formula & symmetry & functional & ΔEf [eV/atom] \\
\hline
Ca3InN3 & No. 176 & r2SCAN & -0.74 \\
Ca2AsBr & No. 166 & r2SCAN+rVV10 & -1.80 \\